DFT results

According to r2SCAN, AlIn2La [P4/mmm] has an average Bader charge of La of 1.16 e, an average Bader charge of In of -0.44 e and an average Bader charge of Al of -0.28 e.
According to r²SCAN+U+rVV10, WSn2F8 [C2/m] has a magnetization M of 0.2 Bohr magnetons per atom.